When Al substituting for Sc at the coincidence interface of Al3Sc(111) with N-terminated WC-type TaN(0001) (most stable site, one antisite atom per 0.87 nm², matched at 1:4 surface cells, rotated by 0°, TaN strained by -1.6% and -1.6%) is calculated with r2SCAN (remark: an idealized interface, with no sites tried inside the TaN), the d_min(Al-N) at the antisite atom is 1.99 angstrom, the Al antisite Bader charge is 1.65 e, the μ_Hirshfeld of the Al antisite is 0.00 Bohr magnetons and the Voronoi polyhedron volume, Al antisite is 12.1 Å^3.